AuCdCuSiTe4 in I-4, temperature: 600, bands: hse06, carriers: electrons, doping: 19 by phonons at Γ and the response to a field (r2SCAN+rVV10) → AMSET input static dielectric constant ε0 15.4, effective PO phonon energy ħω_PO 12 meV
SnBaS3 in Pnma, temperature: 900, bands: hse06, carriers: holes, doping: 19 by phonons at Γ and the response to a field (r2SCAN) → AMSET input static dielectric constant ε0 16.3, effective PO phonon energy ħω_PO 30 meV
ordered GaSb0.8P0.2 in I-4, temperature: 900, bands: hse06, carriers: electrons, doping: 19 by phonons at Γ and the response to a field (r2SCAN) → AMSET input static dielectric constant ε0 15.7, effective PO phonon energy ħω_PO 32 meV
diindium trisulfide in I41/amd, temperature: 900, bands: hse06, carriers: holes, doping: 19 by phonons at Γ and the response to a field (r2SCAN) → AMSET input static dielectric constant ε0 12.6, effective PO phonon energy ħω_PO 36 meV
mercury(II) sulfide in C2/c, temperature: 900, bands: hse06, carriers: electrons, doping: 19 by phonons at Γ and the response to a field (r2SCAN+rVV10) → AMSET input static dielectric constant ε0 19.1, effective PO phonon energy ħω_PO 17 meV
Te8S in C2, temperature: 300, bands: hse06, carriers: electrons, doping: 19 by phonons at Γ and the response to a field (r2SCAN+rVV10) → AMSET input static dielectric constant ε0 33.2, effective PO phonon energy ħω_PO 13 meV
AlAuTe2 in I-42d, temperature: 600, bands: hse06, carriers: holes, doping: 19 by phonons at Γ and the response to a field (r2SCAN+rVV10) → AMSET input static dielectric constant ε0 13.7, effective PO phonon energy ħω_PO 12 meV
ordered ZnTe0.8S0.2 in Imm2 by phonons at Γ and the response to a field (r2SCAN+rVV10) → AMSET input static dielectric constant ε0 10.3, effective PO phonon energy ħω_PO 29 meV